DFT results

Formula; Space group; Case; Theory; Remark; Result
cubic ScAl; Pm-3m; unsupported nanowire of diameter 0.78 nm with its axis along [110], made, modeled as a periodic Al6Sc6 cell of 12 atoms; r²SCAN; "not checked against measurements; magnetic here, unlike the bulk, perhaps spuriously"; "excess energy with respect to bulk at 0 K 0.981 eV per atom; excess energy normalized by the nominal surface area at 0 K 1.61 J/m2"
hexagonal niobium disilicide; P6_222; unsupported nanowire of diameter 0.87 nm with its axis along [0001], made, modeled as a periodic Nb9Si18 cell of 27 atoms; PBEsol on rescaled r2SCAN geometries; "not checked against measurements; partly reconstructed from the ideal cut"; "excess energy with respect to bulk at 0 K 0.996 eV per atom; excess energy normalized by the nominal surface area at 0 K 2.40 J/m2"
cubic IrAl; Pm-3m; unsupported nanowire of diameter 2.44 nm with its axis along [100], made, modeled as a periodic Al52Ir52 cell of 104 atoms; RPBE on rescaled r2SCAN geometries; not checked against measurements; "excess energy with respect to bulk at 0 K 0.300 eV per atom; excess energy normalized by the nominal surface area at 0 K 2.13 J/m2"
TaSi2; P6222; free-standing 0.78 nm thick (10-11) film, 20 atomic layers, both faces Si-terminated and cut 0.67 Å above the next Si layer; r²SCAN; not checked against measurements; "excess energy with respect to bulk at 0 K with diamond-cubic silicon as the reference for surplus atoms 0.493 eV per atom; excess energy normalized by nominal surface area (T = 0 K, extra atoms referred to diamond-phase Si) 2.13 J/m2"
tetragonal Al3Hf; I4/mmm; unsupported nanowire of diameter 0.47 nm with its axis along [100], made, D0₂₂ structure, 4 atoms per repeat, Al3Hf; PBEsol on rescaled r2SCAN geometries; not checked against measurements; "excess energy with respect to bulk at 0 K 1.932 eV per atom; excess energy normalized by the nominal surface area at 0 K 2.14 J/m2"
trigonal Pt2Al3; P-3m1; unsupported nanowire of diameter 0.65 nm with its axis along [10-10], made, modeled as a periodic Al9Pt6 cell of 15 atoms; RPBE on rescaled r2SCAN geometries; "not checked against measurements; partly reconstructed from the ideal cut"; "excess energy with respect to bulk at 0 K 0.862 eV per atom; excess energy normalized by the nominal surface area at 0 K 1.36 J/m2"
cubic hafnium mononitride; Fm-3m; unsupported (100) film with a thickness of 0.23 nm, made, 1 monolayer; PBEsol on rescaled r2SCAN geometries; not checked against measurements; "excess energy with respect to bulk at 0 K 1.307 eV per atom; excess energy normalized by the nominal surface area at 0 K 2.08 J/m2"
orthorhombic palladium monosilicide; Pnma; unsupported (001) film with a thickness of 1.23 nm, made, atomic layers: 16, termination: Si on Pd (both surfaces), as-cut outer layer spacing: 0.73 Å; RPBE on rescaled r2SCAN geometries; not checked against measurements; "excess energy with respect to bulk at 0 K 0.207 eV per atom; excess energy normalized by the nominal surface area at 0 K 1.35 J/m2"
AuAl2; Fm-3m; free-standing 0.64 nm thick (110) film, 3 atomic layers; RPBE on rescaled r2SCAN geometries; not checked against measurements; "excess energy with respect to bulk at 0 K 0.370 eV per atom; excess energy normalized by the nominal surface area at 0 K 1.02 J/m2"